First-principles data

According to r2SCAN and PBEsol+U, Ba₃NiON₂ (P4/mmm) has an electronic dielectric constant of 6.60, an ionic dielectric constant ε_ion of 33.9, a refractive index n of 2.57, a birefringence of 0.122, a reflectance R (hν < E_g) of 0.193 and an electronic dipole polarizability of 23.3 Å³ per formula unit. According to r2SCAN, Sm2Pd2In (P4/mbm) has an rms electron speed at E_F of 0.47 ×10⁶ m/s, a logarithmic average phonon frequency ω_log of 9.3 meV, a ħω̄_2 of 11 meV, a λ⟨ω²⟩ of 55 meV², a phonon energy at which the cumulative electron-phonon coupling λ(ω) reaches half its total of 9.5 meV and a high-energy cut-off of the phonon spectrum of 19 meV. According to r2SCAN, BaAl(BO₃)F₂ (P6̄2c) has a Fröhlich coupling constant α for electrons of 3.17, an E_b (electron polaron) of 164 meV, a polaronic electron mass of 0.90 m0, a hole Fröhlich parameter α_h of 13.0 and an average energy of the polar longitudinal-optic modes of 49 meV. At the HSE06 level, electrons in Bi14O16(SeO4)5 (C2) shows a thermopower at 300 K for a doping level of 1e+18 cm⁻³ of -484 uV/K, a thermopower at 300 K for a doping level of 1e+19 cm⁻³ of -288 uV/K, a thermopower at 300 K for a doping level of 1e+20 cm⁻³ of -113 uV/K and a thermopower at 300 K for a doping level of 1e+21 cm⁻³ of -14 uV/K.